Simulation summary

According to PBEsol + Landauer transport, Al segregated at the fcc Cu Σ5 (310)[001] symmetric tilt GB (substituting for Cu, 2.47 solute atoms per nm²) (remark: the same calculation in r2SCAN missed its lab check on pure metals' clean boundaries; the functionals differ widely on the added resistance; may not be converged) has a solute contribution to the specific grain boundary resistance of -0.005 fΩ m², a resistance-area product of 0.146 fΩ m², an electron reflection coefficient R (mean) of 14.3 % and an area-normalised Landauer conductance, G/A of 0.9829 ×10¹⁵ S/m².

According to PBEsol + Landauer transport, tungsten at a Σ7 (321)[-111] symmetrical tilt grain boundary in body-centered cubic molybdenum (substituting for Mo, 1.08 solute atoms per nm²) (remark: the same calculation in r2SCAN missed its lab check on pure metals' clean boundaries; the solute hardly binds there; the solute's site lies off the boundary plane; may not be converged) has a solute contribution to the specific grain boundary resistance of 0.010 fΩ m², a resistance-area product of 0.749 fΩ m², an electron reflection coefficient R (mean) of 48.0 % and an area-normalised Landauer conductance, G/A of 0.6409 ×10¹⁵ S/m².

According to r2SCAN + Landauer transport, silicon at a Σ7 (321)[-111] symmetrical tilt grain boundary in face-centered cubic rhodium (substituting for Rh, 3.7 solute atoms per nm²) (remark: this method missed its lab check on pure metals' clean boundaries; the solute changed the boundary's structure; may not be converged) has a solute contribution to the specific grain boundary resistance of -0.051 fΩ m², a resistance-area product of 0.452 fΩ m², an electron reflection coefficient R (mean) of 51.1 % and an area-normalised Landauer conductance, G/A of 1.130 ×10¹⁵ S/m².

According to PBEsol + Landauer transport, Cl at the 70° (10 -6 -4 1)/(8 -6 -2 -9) asymmetric GB in hcp Ru (lowest arrangement found, 7.94 solute atoms per nm²) (remark: the same calculation in r2SCAN missed its lab check on pure metals' clean boundaries; the solute changed the boundary's structure; a lower structure may exist; without spin, though a magnetic state lies lower) has a solute contribution to the specific grain boundary resistance of 0.539 fΩ m², a resistance-area product of 1.30 fΩ m², a R̄ (incident from (10 -6 -4 1) grain) of 65.0 %, a R̄ (incident from (8 -6 -2 -9) grain) of 69.3 % and an area-normalised Landauer conductance, G/A of 0.5158 ×10¹⁵ S/m².